First-principles data

trigonal Ag2GaAlO4 in P-3m1 / r²SCAN shifted to the HSE06 gap / refractive index for 589 nm light polarised normal to the c axis: 2.33 / nc(589 nm): 2.22
tetragonal Ba2Ag2ZnO2Se2 in I4/mmm / r²SCAN shifted to the HSE06 gap / refractive index for 589 nm light polarised normal to the c axis: 2.56 / nc(589 nm): 2.86
tetragonal NaLi3SiO4 in I41/a / r²SCAN shifted to the HSE06 gap / refractive index for 589 nm light polarised normal to the c axis: 1.58 / nc(589 nm): 1.57
rhombohedral MnPt3Se8 in R-3m / r²SCAN+rVV10 shifted to the HSE06 gap / refractive index for 589 nm light polarised normal to the c axis: 4.69 / nc(589 nm): 3.46
monoclinic K2HoYTe4 in P2/m / r²SCAN+rVV10 shifted to the HSE06 gap / refractive index n for 589 nm light polarised normal to (001): 2.57 / refractive index at 589 nm for light polarized along b: 2.87 / index of refraction along a at a wavelength of 589 nm: 2.87
monoclinic LiPaCl5 in C2/c / r²SCAN+rVV10 shifted to the HSE06 gap / index of refraction at 55° to the a-axis for a wavelength of 589 nm: 1.66 / refractive index at 589 nm for light polarized along b: 1.70 / refractive index at 589 nm at 26° to the c axis: 1.70
monoclinic C7H4O3Pb in P21/c / r²SCAN+rVV10 shifted to the HSE06 gap / refractive index at 589 nm at 23° to the c axis: 1.89 / refractive index at 589 nm for light polarized along b: 2.00 / index of refraction at 45° to the a-axis for a wavelength of 589 nm: 2.08
rhombohedral Cs4K3LiBr8 in R-3m / r²SCAN+rVV10 shifted to the HSE06 gap / refractive index for 589 nm light polarised normal to the c axis: 1.67 / nc(589 nm): 1.68
rhombohedral RuIrF6 in R-3 / r²SCAN shifted to the HSE06 gap / refractive index for 589 nm light polarised normal to the c axis: 2.31 / nc(589 nm): 2.39
tetragonal ordered Mg0.25Hg0.75Te in I-42m / r²SCAN+rVV10 shifted to the HSE06 gap / refractive index for 589 nm light polarised normal to the c axis: 3.56 / nc(589 nm): 3.52
rhombohedral HfZnPN in R-3m / r²SCAN shifted to the HSE06 gap / refractive index for 589 nm light polarised normal to the c axis: 3.81 / nc(589 nm): 3.98
monoclinic Mg2PSe in Cm / r²SCAN shifted to the HSE06 gap / refractive index at 589 nm for light polarized along b: 2.41 / index of refraction at 17° to the a-axis for a wavelength of 589 nm: 2.48 / refractive index at 589 nm at 28° to the c axis: 2.65
C9H6N3O7Tb in P-1 / r²SCAN+rVV10 shifted to the HSE06 gap / index of refraction at 10° to the a-axis for a wavelength of 589 nm: 1.63 / refractive index at 589 nm at 40° to the c axis: 1.92 / refractive index n at 31° from [010] (λ = 589 nm): 2.02
K2PdPtO4 in Amm2 / r²SCAN shifted to the HSE06 gap / index of refraction along a at a wavelength of 589 nm: 1.90 / refractive index at 589 nm for light polarized along b: 1.66 / nc(589 nm): 2.17
α-samarium sesquisulfide / r²SCAN shifted to the HSE06 gap / index of refraction along a at a wavelength of 589 nm: 2.86 / refractive index at 589 nm for light polarized along b: 2.87 / nc(589 nm): 2.90
orthorhombic Cs2Zn3SiAs4 in C222 / r²SCAN+rVV10 shifted to the HSE06 gap / index of refraction along a at a wavelength of 589 nm: 3.42 / refractive index at 589 nm for light polarized along b: 2.92 / nc(589 nm): 3.43
rhombohedral Li4AuI5 in R3m / r²SCAN+rVV10 shifted to the HSE06 gap / refractive index for 589 nm light polarised normal to the c axis: 2.23 / nc(589 nm): 1.99
monoclinic PtGeSe4 in C2/m / r²SCAN+rVV10 shifted to the HSE06 gap / index of refraction at 12° to the a-axis for a wavelength of 589 nm: 3.96 / refractive index at 589 nm for light polarized along b: 4.66 / refractive index at 589 nm at 22° to the c axis: 4.97
monoclinic RbMoCl6 in Cm / r²SCAN+U+rVV10 shifted to the HSE06 gap / refractive index n at 38° from [010] (λ = 589 nm): 2.62 / refractive index n at 54° from [010] (λ = 589 nm): 2.66 / refractive index at 589 nm at 23° to the c axis: 3.22
BaCaS2 in R-3m / r²SCAN+rVV10 shifted to the HSE06 gap / refractive index for 589 nm light polarised normal to the c axis: 2.22 / nc(589 nm): 2.24
C4H8AgN3S in P21/m / r²SCAN+rVV10 shifted to the HSE06 gap / refractive index at 589 nm at 25° to the c axis: 1.70 / refractive index at 589 nm for light polarized along b: 1.87 / index of refraction at 24° to the a-axis for a wavelength of 589 nm: 1.91
monoclinic Pa2IBr8 in C2/m / r²SCAN+rVV10 shifted to the HSE06 gap / refractive index at 589 nm at 31° to the c axis: 1.81 / index of refraction at 22° to the a-axis for a wavelength of 589 nm: 2.05 / refractive index at 589 nm for light polarized along b: 2.16
monoclinic C11H16Cl2N2OPd in C2 / r²SCAN+rVV10 shifted to the HSE06 gap / index of refraction at 4° to the a-axis for a wavelength of 589 nm: 1.64 / refractive index at 589 nm for light polarized along b: 1.82 / refractive index approximately perpendicular to (001) at a wavelength of 589 nm: 1.84
orthorhombic Y2Cu2O5 in Pna21 / r²SCAN shifted to the HSE06 gap / index of refraction along a at a wavelength of 589 nm: 2.05 / refractive index at 589 nm for light polarized along b: 1.95 / nc(589 nm): 2.04
orthorhombic La3N2Cl3 in Cmcm / r²SCAN+rVV10 shifted to the HSE06 gap / index of refraction along a at a wavelength of 589 nm: 2.30 / refractive index at 589 nm for light polarized along b: 2.24 / nc(589 nm): 2.40
CaLaAuSe3 in Cmcm / r²SCAN+rVV10 shifted to the HSE06 gap / index of refraction along a at a wavelength of 589 nm: 3.16 / refractive index at 589 nm for light polarized along b: 3.27 / nc(589 nm): 3.11
hexagonal Rb2Zn2AsP in P-6m2 / r²SCAN+rVV10 shifted to the HSE06 gap / refractive index for 589 nm light polarised normal to the c axis: 3.44 / nc(589 nm): 2.33
hexagonal NaBeSb in P63/mmc / r²SCAN shifted to the HSE06 gap / refractive index for 589 nm light polarised normal to the c axis: 4.35 / nc(589 nm): 4.46
K2RuF8 in C2/m / r²SCAN shifted to the HSE06 gap / refractive index at 589 nm for light polarized along b: 1.51 / index of refraction at 21° to the a-axis for a wavelength of 589 nm: 1.54 / refractive index at 589 nm at 45° to the c axis: 1.66
trigonal CsY(SO4)2 in P-3 / r²SCAN shifted to the HSE06 gap / refractive index for 589 nm light polarised normal to the c axis: 1.56 / nc(589 nm): 1.57
SrGeRuO6 in P-31c / r²SCAN shifted to the HSE06 gap / refractive index for 589 nm light polarised normal to the c axis: 2.52 / nc(589 nm): 2.26
monoclinic K3DyY2S6 in C2/m / r²SCAN+rVV10 shifted to the HSE06 gap / refractive index n for 589 nm light polarised normal to (001): 2.16 / refractive index at 589 nm for light polarized along b: 2.28 / index of refraction along a at a wavelength of 589 nm: 2.28